one Mo atom on suspended single-layer 1H-MoS₂ with two adjacent S2 double vacancies, each an empty column by r2SCAN+rVV10 (remark: not checked against measurements; leaving the opening costs more) => through-sheet diffusion barrier from the deepest site 1.70 eV
one Zr atom on suspended single-layer 1H-MoSe₂ with two adjacent Se2 double vacancies, each an empty column by r2SCAN+rVV10 (remark: not checked against measurements; leaving the opening costs more; at its deepest site the atom has taken the place of one Mo, which it pushed off) => through-sheet diffusion barrier from the deepest site 0.83 eV
Ti adatom on free-standing 1L 1H-MoSe₂ with a MoSe6 nanopore (one Mo and all six Se bonded to it absent) by rev-vdW-DF2 on r2SCAN+rVV10 geometries (remark: not checked against measurements; may not be converged; the empty opening is metastable; leaving the opening costs more) => through-sheet diffusion barrier from the deepest site 0.80 eV
one H atom on free-standing graphene with a divacancy by RPBE-D3(0) on r2SCAN+rVV10 geometries (remark: r2SCAN+rVV10 missed the one such barrier measured; only between two bound sites, not for getting free; leaving the opening costs more; partly strain, at r2SCAN+rVV10's lattice constant; this method shows no barrier at that structure) => penetration barrier relative to the lowest-energy binding site -0.03 eV
single V atom on freestanding GaSe monolayer with one Se vacancy in the top Se layer by r2SCAN+rVV10 (remark: not checked against measurements; assumes that the spin changes freely; leaving the opening costs more) => through-sheet diffusion barrier from the deepest site 2.83 eV
one zirconium atom on an unsupported 1T-phase ZrS₂ monolayer with one sulfur vacancy on the upper side by r2SCAN+rVV10 (remark: not checked against measurements) => through-sheet diffusion barrier from the deepest site 2.29 eV
single Zr atom on freestanding InSe monolayer with one Se vacancy in the top Se layer by RPBE on r2SCAN+rVV10 geometries (remark: not checked against measurements; leaving the opening costs more) => through-sheet diffusion barrier from the deepest site 1.65 eV